SnIn2Sr3Ge [Imm2] was studied in HSE06, where its V/N equals 32.6 Å³ per atom.
InLi2Ca [Fm-3m] was studied in HSE06 (remark: doubtful: it includes the strain energy of another functional's geometry), where its ΔH_f equals -0.31 eV/atom.